| compound | system | functional | remark | shift in the top-electrode electron injection barrier, referenced to the stoichiometric interface [eV] |
|---|---|---|---|---|
| wurtzite-phase Al₀.₆₇Sc₀.₃₃N(0001) layer between two platinum (111) contacts held at the same potential | 8 cation planes thick, ordered alloy with zigzag chains of the rarer cation, fcc Pt strained to fit the film, abrupt single-domain model, with 1/3 N removed and 1/3 O added for each outermost cation at its top interface, polarized toward the top interface | TASK on r2SCAN+rVV10 geometries | not checked against measurements | -0.84 |
| a shorted capacitor of polar (Pca21) Hf0.5Zr0.5O2 (001) between Mo(110) electrodes | 8 cation planes thick, ordered alloy, bcc Mo strained to fit the film, abrupt single-domain model, polarization counted from cubic fluorite, with 1/2 O added for each outermost cation at its top interface, polarized toward the top interface | RPBE on r2SCAN+rVV10 geometries | not checked against measurements | 0.09 |
| shorted metal-ferroelectric-metal structure of Pca2_1 Hf₀.₅Zr₀.₅O₂(111) with Ru(0001) as top and bottom electrodes | 6 cation planes thick, ordered alloy, hcp Ru strained to fit the film, abrupt single-domain model, polarization counted from cubic fluorite, with 1 O removed for each outermost cation at its top interface, polarized toward the top interface | RPBE on r2SCAN+rVV10 geometries | not checked against measurements | -0.53 |
| a shorted capacitor of polar (Pca21) Hf0.5Zr0.5O2 (001) between W(110) electrodes | 8 cation planes thick, ordered alloy, bcc W strained to fit the film, abrupt single-domain model, polarization counted from cubic fluorite, with Nb in place of all the outermost cations and 1/2 O added for each outermost cation at its top interface, polarized toward the top interface | RPBE on r2SCAN+rVV10 geometries | not checked against measurements | -0.33 |
| wurtzite-phase Al₀.₆₇Sc₀.₃₃N(0001) layer between two aluminum (111) contacts held at the same potential | 8 cation planes thick, ordered alloy with zigzag chains of the rarer cation, fcc Al strained to fit the film, abrupt single-domain model, with 1 N added for each outermost cation at its top interface, polarized away from the top interface | PBEsol on r2SCAN+rVV10 geometries | not checked against measurements; an electrode reconstructed; an electrode reconstructed in the reference capacitor | 0.46 |
| a shorted capacitor of tetragonal (P4mm) BaTiO3 (001) between SrO-ended SrRuO3(001) electrodes | 17 cation planes thick, ending in TiO2, cubic perovskite SrRuO3 strained to fit the film, abrupt single-domain model, with Zr in place of all the outermost cations at its top interface, polarized toward the top interface | RPBE on r2SCAN+rVV10 geometries | not checked against measurements | 0.22 |
| polar tetragonal (P4mm) PbTiO₃(001) slab between the (001) faces of two short-circuited platinum electrodes | 17 cation planes thick, ending in TiO2, fcc Pt strained to fit the film, abrupt single-domain model, with Hf in place of all the outermost cations at its top interface, polarized toward the top interface | LDA on r2SCAN+rVV10 geometries | not checked against measurements | 1.26 |